β-Ga2O3, substitutional Li on the Ga site, charge +1, spin 3/2, on the Ga site with 4 O at a mean 1.84 Å, about Cs symmetry, nucleus: Ga with 4 O at 1.83 to 1.86 Å, 5.33 Å from the atom with the most spin by HSE06 (remark: the ground state is unsure) => nuclear quadrupole coupling constant (NQCC) of gallium-69 -16.8 MHz, quadrupole asymmetry parameter 0.87, ∫(ρ↑ − ρ↓) dV over the atom's Voronoi cell -0.004 electrons, s contribution to the site's PAW-sphere spin magnetisation -0.002 electrons, p-orbital spin population in the atom's PAW sphere -0.004 electrons, Nd↑ − Nd↓ in the atom's PAW sphere 0.001 electrons